Calculations on a S-on-O substitution in β-Ga2O3 (in its lowest form at each charge) with DD-r2SCAN (remark: not checked against measurements) yield a transition level above valence band (+2/0) of 2.19 eV, a pressure coefficient of the transition level's height above the valence band (+2/0) of 2 meV/GPa and a pressure coefficient of the transition level's depth below the conduction band (+2/0) of 43 meV/GPa.
With optB88-vdW//rev-vdW-DF2, we obtain for the reaction Mo((CH3)3CN)2(N(CH3)2)(NH2)* + H* → Mo((CH3)3CN)2(NH2)* + HN(CH3)2* on Mo/N-terminated β-Mo2N(001) (remark: this method puts whole depositions too far uphill; the program warned about an electronic state) a reaction energy (each species adsorbed separately) of 0.69 eV.
With HISS, we obtain for near-interface V_O in a Hf0.5Zr0.5O2/SiO2/Si(001) heterostructure (4.7 Å into the amorphous Hf0.5Zr0.5O2 from interface 3, the second interface of SiO2 with Hf0.5Zr0.5O2, at a site bonded to 2 Hf + 1 Zr) (remark: one site in one model; the glass itself may hold the carrier; includes a wider rearrangement of the stack; not converged with the cell's size; a lower structure may be missing; the same calculation in HSE06 missed its lab check) a transition level above valence band of Si (+2/0) of 1.17 eV.
With ωB97M-V//ωB97X-D3(BJ), we obtain for gaseous SiH2MeCl (name: chloro(methyl)silane) (remark: not checked against measurements; the ion is at best metastable) an anion vertical detachment energy of 1.67 eV.
With r2SCAN+rVV10, we obtain for an m-HfO2 (100) slab in vacuum (P21/c, 4 cation layers) (bare) (remark: the same calculation in HSE06 missed its lab check; the k-mesh can miss a band edge) an ionisation energy (from the bulk band edge, mean of both faces) of 7.94 eV.
Calculations on Sb on Sn's site beside a vacancy of S in free-standing monolayer 1T-SnS2 with dielectric-dependent range-separated hybrid r2SCAN (remark: such values missed their lab check) yield a transition level above valence band (+1/0) of 2.37 eV, a transition level below conduction band (+1/0) of 1.21 eV, a transition level relative to the vacuum level (+1/0) of -5.65 eV, a transition level above valence band (0/-1) of 2.70 eV, a transition level below conduction band (0/-1) of 0.89 eV and a transition level relative to the vacuum level (0/-1) of -5.33 eV.
With r2SCAN-D4//ωB97X-D3(BJ), we obtain for the gas-phase dissociative ionization e⁻ + Mg(CF3)Cl → Mg(CF3)⁺ + Cl + 2 e⁻ (remark: not checked against measurements) a thermochemical threshold energy at 0 K of 12.23 eV.
With r2SCAN+rVV10, we obtain for bare CoSi2(111), ending in a Si-Co-Si trilayer a work function of 5.33 eV.
With LDA, we obtain for a rutile TiO2/SnO2 (110) superlattice (1 and 3 cation planes in turn, stress-free, space group Pm, the ideal rutile cell's axes a ≤ b) (remark: the same calculation in PBEsol on the r2SCAN+rVV10 structure missed its lab check) an optical permittivity along a of 4.70, an optical permittivity along b of 4.70 and an optical permittivity along c of 5.38.
With HSE06-D3(BJ)//r2SCAN+rVV10, we obtain for HfCl4 adsorbed on a full inhibitor layer of (dimethylamino)trimethylsilane (bound by SiMe3(NMe2) + H* → SiC3H9* + C2H7N; 3.9 per nm²) on a-Ta2O5 slab with 4.7 surface OH per nm² (1.27 nm² cell) (remark: not checked against measurements; one patch of a glass that a learned potential made; the slab has a lower form) a molecular adsorption energy (negative if bound) of -0.57 eV.
With r2SCAN + SOC, we obtain for ZrOsGe [P-62m] (r2SCAN structure) a product ρλ of resistivity and mean free path (constant mean free path, along a) of 38.5 ×10⁻¹⁶ Ω m², a product ρλ of resistivity and mean free path (constant mean free path, along c) of 7.40 ×10⁻¹⁶ Ω m² and a product ρλ of resistivity and mean free path (constant mean free path, from the conductivity's mean over directions) of 16.0 ×10⁻¹⁶ Ω m².
Calculations on the reaction Al(CH3CH(CH2)CH3)3Cl* → Al(CH3CH(CH2)CH3)2Cl* + CH3CH(CH2)CH3* on Al-terminated θ-CuAl2(001) with RPBE//rev-vdW-DF2 (remark: only an estimate, as no saddle converged) yield an activation barrier from the adsorbed reactant of 0.26 eV.
Calculations on a Zn atom (bonded to 5 O; 2.69 Å from the defect) at interstitial H (charge -1; as a hydroxyl; nearest metals Ga at 2.4 Å, Zn at 2.4 Å, Zn at 2.6 Å, Zn at 2.7 Å and Zn at 2.9 Å) in amorphous In-Ga-Zn oxide (In:Ga:Zn = 2:1:2) with r2SCAN (remark: such values missed their lab check; a learned potential made the glass; metals trap two of the electrons, and in HSE06 such forms are almost never as stable as charge +1; includes a lasting rearrangement of the glass) yield a quadrupole coupling C_Q of ⁶⁷Zn of -19.8 MHz and a field-gradient asymmetry η of 0.26.
Calculations on gaseous CH3C(O)CF2 with ωB97M-V//ωB97X-D3(BJ) (remark: not checked against measurements) yield an adiabatic electron affinity of 1.54 eV.
With r2SCAN, we obtain for wurtzite GaN with Sc on 33.3% of the cation sites, with the dopants confined to every second basal plane (stress-free, Ga32Sc16N48 cell, uniform polarization reversal through the layered hexagonal structure) a spontaneous polarization (half the charge switched along c) of 117.9 μC/cm².
With ωB97M-V//ωB97X-D3(BJ), we obtain for gaseous Co(N2) (name: (dinitrogen)cobalt) (remark: not checked against measurements; a ground state's spin is unsure; spin-contaminated) an adiabatic ionization energy of 6.50 eV.